Calculated properties

formula & method & remark & result \\
\hline
amorphous Ge$_{0.27}$Te$_{0.26}$Se$_{0.26}$S$_{0.21}$ & r²SCAN+rVV10 & a learned potential made the glass; this method failed its lab check; its conductivities tend to be low & vibrational thermal conductivity at 600 K in the Allen–Feldman model 0.131 W/(m·K) \\
amorphous Ge$_{0.13}$Te$_{0.25}$Se$_{0.62}$ & r²SCAN+rVV10 & a learned potential made the glass; this method failed its lab check; its conductivities tend to be low & vibrational thermal conductivity at 600 K in the Allen–Feldman model 0.132 W/(m·K) \\
amorphous Ta$_{0.78}$Nb$_{0.12}$Hf$_{0.1}$O$_{2.45}$ & r²SCAN+rVV10 & a learned potential made the glass; this method failed its lab check; its conductivities tend to be low & vibrational thermal conductivity at 100 K in the Allen–Feldman model 0.357 W/(m·K); vibrational thermal conductivity at 150 K in the Allen–Feldman model 0.477 W/(m·K); vibrational thermal conductivity at 200 K in the Allen–Feldman model 0.563 W/(m·K); vibrational thermal conductivity at 250 K in the Allen–Feldman model 0.626 W/(m·K); vibrational thermal conductivity at 400 K in the Allen–Feldman model 0.736 W/(m·K); vibrational thermal conductivity at 500 K in the Allen–Feldman model 0.772 W/(m·K) \\
amorphous Si$_{0.66}$Al$_{0.22}$Ca$_{0.12}$O$_{1.77}$ & r²SCAN+rVV10 & a learned potential made the glass; the cells have voids; this method failed its lab check; its conductivities tend to be low & vibrational thermal conductivity at 600 K in the Allen–Feldman model 1.08 W/(m·K) \\
amorphous As$_{0.05}$Te$_{0.09}$Se$_{0.86}$ & r²SCAN+rVV10 & a learned potential made the glass; this method failed its lab check; its conductivities tend to be low & vibrational thermal conductivity at 600 K in the Allen–Feldman model 0.136 W/(m·K) \\
amorphous lanthanum hafnium oxynitride (Hf/(La+Hf) = 0.46, N/(N+O) = 0.15) & r²SCAN+rVV10 & a learned potential made the glass; this method failed its lab check; its conductivities tend to be low & vibrational thermal conductivity at 100 K in the Allen–Feldman model 0.416 W/(m·K); vibrational thermal conductivity at 150 K in the Allen–Feldman model 0.549 W/(m·K); vibrational thermal conductivity at 200 K in the Allen–Feldman model 0.642 W/(m·K); vibrational thermal conductivity at 250 K in the Allen–Feldman model 0.705 W/(m·K); vibrational thermal conductivity at 400 K in the Allen–Feldman model 0.801 W/(m·K); vibrational thermal conductivity at 500 K in the Allen–Feldman model 0.828 W/(m·K) \\
amorphous Al$_{0.61}$Mg$_{0.17}$P$_{0.14}$Si$_{0.08}$O$_{1.595}$ & r²SCAN+rVV10 & a learned potential made the glass; this method failed its lab check; its conductivities tend to be low & vibrational thermal conductivity at 600 K in the Allen–Feldman model 1.47 W/(m·K) \\
amorphous Ga15Sb13Te72 & r²SCAN+rVV10 & a learned potential made the glass; this method failed its lab check; its conductivities tend to be low & vibrational thermal conductivity at 600 K in the Allen–Feldman model 0.142 W/(m·K) \\
amorphous silicon magnesium oxynitride (Mg/(Si+Mg) = 0.27, N/(N+O) = 0.73) & r²SCAN+rVV10 & a learned potential made the glass; this method failed its lab check; its conductivities tend to be low & vibrational thermal conductivity at 100 K in the Allen–Feldman model 0.506 W/(m·K); vibrational thermal conductivity at 150 K in the Allen–Feldman model 0.802 W/(m·K); vibrational thermal conductivity at 200 K in the Allen–Feldman model 1.02 W/(m·K); vibrational thermal conductivity at 250 K in the Allen–Feldman model 1.19 W/(m·K); vibrational thermal conductivity at 400 K in the Allen–Feldman model 1.47 W/(m·K); vibrational thermal conductivity at 500 K in the Allen–Feldman model 1.56 W/(m·K) \\
amorphous Si$_{0.65}$Y$_{0.24}$Al$_{0.11}$O$_{1.825}$ & r²SCAN+rVV10 & a learned potential made the glass; this method failed its lab check; its conductivities tend to be low & vibrational thermal conductivity at 100 K in the Allen–Feldman model 0.411 W/(m·K); vibrational thermal conductivity at 150 K in the Allen–Feldman model 0.564 W/(m·K); vibrational thermal conductivity at 200 K in the Allen–Feldman model 0.671 W/(m·K); vibrational thermal conductivity at 250 K in the Allen–Feldman model 0.747 W/(m·K); vibrational thermal conductivity at 400 K in the Allen–Feldman model 0.881 W/(m·K); vibrational thermal conductivity at 500 K in the Allen–Feldman model 0.929 W/(m·K) \\
amorphous Ge35Sb21Se44 & r²SCAN+rVV10 & a learned potential made the glass; this method failed its lab check; its conductivities tend to be low & vibrational thermal conductivity at 100 K in the Allen–Feldman model 0.161 W/(m·K); vibrational thermal conductivity at 150 K in the Allen–Feldman model 0.170 W/(m·K); vibrational thermal conductivity at 200 K in the Allen–Feldman model 0.174 W/(m·K); vibrational thermal conductivity at 250 K in the Allen–Feldman model 0.176 W/(m·K); vibrational thermal conductivity at 400 K in the Allen–Feldman model 0.178 W/(m·K); vibrational thermal conductivity at 500 K in the Allen–Feldman model 0.178 W/(m·K) \\
amorphous In$_{0.59}$Zn$_{0.41}$O$_{1.3}$ & r²SCAN+rVV10 & a learned potential made the glass; this method failed its lab check; its conductivities tend to be low & vibrational thermal conductivity at 600 K in the Allen–Feldman model 0.870 W/(m·K) \\
amorphous In$_{0.54}$Zn$_{0.46}$O$_{1.27}$ & r²SCAN+rVV10 & a learned potential made the glass; this method failed its lab check; its conductivities tend to be low & vibrational thermal conductivity at 100 K in the Allen–Feldman model 0.469 W/(m·K); vibrational thermal conductivity at 150 K in the Allen–Feldman model 0.607 W/(m·K); vibrational thermal conductivity at 200 K in the Allen–Feldman model 0.700 W/(m·K); vibrational thermal conductivity at 250 K in the Allen–Feldman model 0.762 W/(m·K); vibrational thermal conductivity at 400 K in the Allen–Feldman model 0.854 W/(m·K); vibrational thermal conductivity at 500 K in the Allen–Feldman model 0.881 W/(m·K) \\
amorphous Sb$_{0.34}$Se$_{0.66}$ & r²SCAN+rVV10 & a learned potential made the glass; this method failed its lab check; its conductivities tend to be low & vibrational thermal conductivity at 100 K in the Allen–Feldman model 0.153 W/(m·K); vibrational thermal conductivity at 150 K in the Allen–Feldman model 0.162 W/(m·K); vibrational thermal conductivity at 200 K in the Allen–Feldman model 0.166 W/(m·K); vibrational thermal conductivity at 250 K in the Allen–Feldman model 0.168 W/(m·K); vibrational thermal conductivity at 400 K in the Allen–Feldman model 0.170 W/(m·K); vibrational thermal conductivity at 500 K in the Allen–Feldman model 0.171 W/(m·K) \\
amorphous Ge$_{0.74}$Bi$_{0.2}$Al$_{0.06}$O$_{1.87}$ & r²SCAN+rVV10 & a learned potential made the glass; this method failed its lab check; its conductivities tend to be low & vibrational thermal conductivity at 600 K in the Allen–Feldman model 0.561 W/(m·K) \\
amorphous In$_{0.71}$Sn$_{0.29}$O$_{1.65}$ & r²SCAN+rVV10 & a learned potential made the glass; this method failed its lab check; its conductivities tend to be low & vibrational thermal conductivity at 100 K in the Allen–Feldman model 0.440 W/(m·K); vibrational thermal conductivity at 150 K in the Allen–Feldman model 0.584 W/(m·K); vibrational thermal conductivity at 200 K in the Allen–Feldman model 0.685 W/(m·K); vibrational thermal conductivity at 250 K in the Allen–Feldman model 0.755 W/(m·K); vibrational thermal conductivity at 400 K in the Allen–Feldman model 0.860 W/(m·K); vibrational thermal conductivity at 500 K in the Allen–Feldman model 0.891 W/(m·K) \\
amorphous aluminum silicon hafnium oxynitride (Si/(Al+Si+Hf) = 0.36, Hf/(Al+Si+Hf) = 0.22, N/(N+O) = 0.21) & r²SCAN+rVV10 & a learned potential made the glass; this method failed its lab check; its conductivities tend to be low & vibrational thermal conductivity at 600 K in the Allen–Feldman model 1.12 W/(m·K) \\
amorphous Si$_{0.8}$Zn$_{0.12}$P$_{0.08}$O$_{1.92}$ & r²SCAN+rVV10 & a learned potential made the glass; the cells have voids; this method failed its lab check; its conductivities tend to be low & vibrational thermal conductivity at 100 K in the Allen–Feldman model 0.412 W/(m·K); vibrational thermal conductivity at 150 K in the Allen–Feldman model 0.560 W/(m·K); vibrational thermal conductivity at 200 K in the Allen–Feldman model 0.664 W/(m·K); vibrational thermal conductivity at 250 K in the Allen–Feldman model 0.739 W/(m·K); vibrational thermal conductivity at 400 K in the Allen–Feldman model 0.878 W/(m·K); vibrational thermal conductivity at 500 K in the Allen–Feldman model 0.930 W/(m·K) \\
amorphous Ge$_{0.35}$Sb$_{0.15}$S$_{0.5}$ & r²SCAN+rVV10 & a learned potential made the glass; this method failed its lab check; its conductivities tend to be low & vibrational thermal conductivity at 100 K in the Allen–Feldman model 0.166 W/(m·K); vibrational thermal conductivity at 150 K in the Allen–Feldman model 0.183 W/(m·K); vibrational thermal conductivity at 200 K in the Allen–Feldman model 0.192 W/(m·K); vibrational thermal conductivity at 250 K in the Allen–Feldman model 0.197 W/(m·K); vibrational thermal conductivity at 400 K in the Allen–Feldman model 0.203 W/(m·K); vibrational thermal conductivity at 500 K in the Allen–Feldman model 0.204 W/(m·K) \\
amorphous Pb$_{0.4}$Te$_{0.6}$O$_{1.6}$ & r²SCAN+rVV10 & a learned potential made the glass; this method failed its lab check; its conductivities tend to be low & vibrational thermal conductivity at 600 K in the Allen–Feldman model 0.436 W/(m·K) \\
amorphous Si–N (68 at.% Si and 32 at.% N, density 2.447 g/cm³) & r²SCAN+rVV10 & a learned potential made the glass; this method failed its lab check; its conductivities tend to be low & vibrational thermal conductivity at 100 K in the Allen–Feldman model 0.426 W/(m·K); vibrational thermal conductivity at 150 K in the Allen–Feldman model 0.608 W/(m·K); vibrational thermal conductivity at 200 K in the Allen–Feldman model 0.723 W/(m·K); vibrational thermal conductivity at 250 K in the Allen–Feldman model 0.797 W/(m·K); vibrational thermal conductivity at 400 K in the Allen–Feldman model 0.905 W/(m·K); vibrational thermal conductivity at 500 K in the Allen–Feldman model 0.936 W/(m·K) \\
amorphous Sn$_{0.64}$Zn$_{0.36}$O$_{1.64}$ & r²SCAN+rVV10 & a learned potential made the glass; this method failed its lab check; its conductivities tend to be low & vibrational thermal conductivity at 100 K in the Allen–Feldman model 0.447 W/(m·K); vibrational thermal conductivity at 150 K in the Allen–Feldman model 0.592 W/(m·K); vibrational thermal conductivity at 200 K in the Allen–Feldman model 0.693 W/(m·K); vibrational thermal conductivity at 250 K in the Allen–Feldman model 0.763 W/(m·K); vibrational thermal conductivity at 400 K in the Allen–Feldman model 0.872 W/(m·K); vibrational thermal conductivity at 500 K in the Allen–Feldman model 0.905 W/(m·K) \\
amorphous In$_{2}$O$_{3}$–ZnO (71 mol% In$_{2}$O$_{3}$, 29 mol% ZnO) & r²SCAN+rVV10 & a learned potential made the glass; this method failed its lab check; its conductivities tend to be low & vibrational thermal conductivity at 100 K in the Allen–Feldman model 0.467 W/(m·K); vibrational thermal conductivity at 150 K in the Allen–Feldman model 0.609 W/(m·K); vibrational thermal conductivity at 200 K in the Allen–Feldman model 0.707 W/(m·K); vibrational thermal conductivity at 250 K in the Allen–Feldman model 0.772 W/(m·K); vibrational thermal conductivity at 400 K in the Allen–Feldman model 0.869 W/(m·K); vibrational thermal conductivity at 500 K in the Allen–Feldman model 0.897 W/(m·K) \\
amorphous Si$_{0.79}$Ca$_{0.21}$O$_{1.79}$ & r²SCAN+rVV10 & a learned potential made the glass; this method failed its lab check; its conductivities tend to be low & vibrational thermal conductivity at 100 K in the Allen–Feldman model 0.440 W/(m·K); vibrational thermal conductivity at 150 K in the Allen–Feldman model 0.602 W/(m·K); vibrational thermal conductivity at 200 K in the Allen–Feldman model 0.713 W/(m·K); vibrational thermal conductivity at 250 K in the Allen–Feldman model 0.791 W/(m·K); vibrational thermal conductivity at 400 K in the Allen–Feldman model 0.931 W/(m·K); vibrational thermal conductivity at 500 K in the Allen–Feldman model 0.982 W/(m·K) \\
amorphous Zr$_{0.65}$Ta$_{0.29}$Hf$_{0.06}$O$_{2.145}$ & r²SCAN+rVV10 & a learned potential made the glass; this method failed its lab check; its conductivities tend to be low & vibrational thermal conductivity at 100 K in the Allen–Feldman model 0.430 W/(m·K); vibrational thermal conductivity at 150 K in the Allen–Feldman model 0.610 W/(m·K); vibrational thermal conductivity at 200 K in the Allen–Feldman model 0.742 W/(m·K); vibrational thermal conductivity at 250 K in the Allen–Feldman model 0.837 W/(m·K); vibrational thermal conductivity at 400 K in the Allen–Feldman model 0.989 W/(m·K); vibrational thermal conductivity at 500 K in the Allen–Feldman model 1.04 W/(m·K) \\
amorphous Zr$_{0.76}$La$_{0.24}$O$_{1.88}$ & r²SCAN+rVV10 & a learned potential made the glass; this method failed its lab check; its conductivities tend to be low & vibrational thermal conductivity at 600 K in the Allen–Feldman model 1.05 W/(m·K) \\
amorphous Ta$_{0.71}$Ti$_{0.29}$O$_{2.355}$ & r²SCAN+rVV10 & a learned potential made the glass; this method failed its lab check; its conductivities tend to be low & vibrational thermal conductivity at 100 K in the Allen–Feldman model 0.365 W/(m·K); vibrational thermal conductivity at 150 K in the Allen–Feldman model 0.502 W/(m·K); vibrational thermal conductivity at 200 K in the Allen–Feldman model 0.602 W/(m·K); vibrational thermal conductivity at 250 K in the Allen–Feldman model 0.675 W/(m·K); vibrational thermal conductivity at 400 K in the Allen–Feldman model 0.802 W/(m·K); vibrational thermal conductivity at 500 K in the Allen–Feldman model 0.845 W/(m·K) \\
amorphous zirconium barium oxynitride (Ba/(Zr+Ba) = 0.47, N/(N+O) = 0.3) & r²SCAN+rVV10 & a learned potential made the glass; this method failed its lab check; its conductivities tend to be low & vibrational thermal conductivity at 100 K in the Allen–Feldman model 0.342 W/(m·K); vibrational thermal conductivity at 150 K in the Allen–Feldman model 0.441 W/(m·K); vibrational thermal conductivity at 200 K in the Allen–Feldman model 0.510 W/(m·K); vibrational thermal conductivity at 250 K in the Allen–Feldman model 0.557 W/(m·K); vibrational thermal conductivity at 400 K in the Allen–Feldman model 0.629 W/(m·K); vibrational thermal conductivity at 500 K in the Allen–Feldman model 0.651 W/(m·K) \\
amorphous Si$_{0.53}$Y$_{0.3}$Al$_{0.17}$O$_{1.765}$ & r²SCAN+rVV10 & a learned potential made the glass; this method failed its lab check; its conductivities tend to be low & vibrational thermal conductivity at 600 K in the Allen–Feldman model 0.940 W/(m·K) \\
amorphous As$_{0.44}$Se$_{0.56}$ & r²SCAN+rVV10 & a learned potential made the glass; this method failed its lab check; its conductivities tend to be low & vibrational thermal conductivity at 100 K in the Allen–Feldman model 0.137 W/(m·K); vibrational thermal conductivity at 150 K in the Allen–Feldman model 0.147 W/(m·K); vibrational thermal conductivity at 200 K in the Allen–Feldman model 0.151 W/(m·K); vibrational thermal conductivity at 250 K in the Allen–Feldman model 0.153 W/(m·K); vibrational thermal conductivity at 400 K in the Allen–Feldman model 0.156 W/(m·K); vibrational thermal conductivity at 500 K in the Allen–Feldman model 0.156 W/(m·K) \\
amorphous Sn$_{0.13}$Ge$_{0.18}$Sb$_{0.06}$Se$_{0.63}$ & r²SCAN+rVV10 & a learned potential made the glass; this method failed its lab check; its conductivities tend to be low & vibrational thermal conductivity at 100 K in the Allen–Feldman model 0.141 W/(m·K); vibrational thermal conductivity at 150 K in the Allen–Feldman model 0.150 W/(m·K); vibrational thermal conductivity at 200 K in the Allen–Feldman model 0.154 W/(m·K); vibrational thermal conductivity at 250 K in the Allen–Feldman model 0.156 W/(m·K); vibrational thermal conductivity at 400 K in the Allen–Feldman model 0.158 W/(m·K); vibrational thermal conductivity at 500 K in the Allen–Feldman model 0.158 W/(m·K) \\
amorphous Si$_{0.66}$Zn$_{0.18}$Al$_{0.16}$O$_{1.74}$ & r²SCAN+rVV10 & a learned potential made the glass; this method failed its lab check; its conductivities tend to be low & vibrational thermal conductivity at 600 K in the Allen–Feldman model 1.05 W/(m·K) \\